First-principles data

With r2SCAN, we obtain for ordered Hf2Sb0.25As0.75 (space group Amm2) a mean atomic volume of 19.7 Å³ per atom.

Calculations on the (11-20) surface of RbZnP (space group P63/mmc) (10.1 Å film) with HISS yield a calculated minimum direct energy gap of 2.074 eV.

With r2SCAN, we obtain for a (001)-oriented Rh6Zn5B surface (space group Immm) (thickness t = 18.4 Å) a N(E) within ~0.2 eV of EF of 0.529 states/eV per atom.

Calculations on Pb substituting for Ca (4-fold site) in Ca5Sn3H (space group Fmmm) (1 in 20) with PET-OMat-S (machine-learned potential) yield a ΔE_sub of 0.77 eV.

Calculations on the (010) surface of BaSnBi2 (space group Cmcm) (12.3 Å film) with r2SCAN yield a mean NN distance of 3.250 Å, a film thickness (nucleus to nucleus) of 10.39 Å and a minimum nearest-neighbour distance of 2.999 Å.

Calculations on the (110) surface of K3BAs2 (space group C2/c) (19.0 Å film) with r2SCAN yield a surface energy γ of 0.26 J/m2.

Calculations on Ni substituting for W in BaWO4 (space group C2/c) (1 in 4) with PBEsol+U yield a total magnetic moment per cell of 4 Bohr magnetons and a largest local magnetic moment (spin contribution) of 1.442 Bohr magnetons.

Calculations on a neutral Bi vacancy defect in MgCo2BiO6 (space group R3) (40-atom cell, μi = μi(pure element)) with r²SCAN+rVV10 yield an E_f of 4.69 eV.

With MACE-MPA-0 (machine-learned potential), we obtain for a (100)-oriented BaMgBi2 surface (space group P4/nmm) (thickness t = 4.7 Å) a surface energy γ of 0.44 J/m2.

With HSEsol, we obtain for NbWSi2C4 (space group P3m1) a N(E) within ~0.4 eV of EF of 0.243 states/eV per atom.

With HSE06, we obtain for a (110)-oriented Ti3MoGa2 surface (space group P4/mmm) (thickness t = 4.5 Å) a N(E) within ~0.2 eV of EF of 0.836 states/eV per atom.

With r2SCAN, we obtain for Cu substituting for Zn in ZrZn (space group Pm-3m) (1 in 16) a lattice parameter a of 3.320 Å, an average bond length at the dopant site (8 nearest neighbors) of 2.849 Å and a lattice volume change on a per-atom basis of -0.296 %.

With HISS, we obtain for the (100) surface of NaFeF3 (space group Pnma) (5.7 Å film) (remark: doubtful: the result may have an error that comes from the set-up or the analysis) a largest local magnetic moment (spin contribution) of 3.505 Bohr magnetons.

Calculations on WFe3 (space group Pm-3m) with PBEsol yield a mean atomic volume of 11.5 Å³ per atom.

With r2SCAN, we obtain for K2Na2Ag2SbBi (space group Pm) a formation energy referenced to the Amm2 phases of Na4Ag2SbBi and K4Ag2SbBi of 27.60 meV atom⁻¹.

With r2SCAN, we obtain for La6Pt4NiAuIn6 (space group P-62m) a mean atomic volume of 23.9 Å³ per atom.